Computed values

Task: estimate the DFT-r2SCAN result for PaC [Fm-3m] (no spin).
Answer: D_calc 12.27 g/cm^3, crystal binding energy relative to isolated atoms 7.57 eV atom⁻¹ and total density of states (TDOS) at EF 0.772 per eV per atom